MgAl₂O₄ [#227], spinel-type structure, shear on the (111) plane in the [1-10] direction, remaining stresses relaxed to zero by r2SCAN → strain energy at 1.4% shear strain 0.4 meV/atom, strain energy at 3.5% shear strain 2.8 meV/atom, strain energy at 7% shear strain 11.1 meV/atom, strain energy at 10.5% shear strain 24.4 meV/atom, strain energy at 14% shear strain 42.1 meV/atom, strain energy at 17.5% shear strain 63.2 meV/atom
Mo [#229], ordered alloy with Zr substituting for 1 of 16 Mo atoms, neutral Mo₁₅Zr supercell, space group Pm-3m, uniaxial tension along [100], transverse stresses relaxed by r2SCAN → E_strain at tensile strain ε = 12.5% 215.8 meV/atom, E_strain at tensile strain ε = 15% 281.7 meV/atom, E_strain at tensile strain ε = 17.5% 344.8 meV/atom